YIr3B2 (P6/mmm)
functional: GGA-PBEsol
phonon-limited basal-plane resistivity at room temperature: 78.51 μΩ-cm
e-ph resistivity at room temperature (I ∥ c): 22.77 μΩ-cm
electron-phonon interaction constant lambda: 0.866
electron mean free path at room temperature: 4.504 nm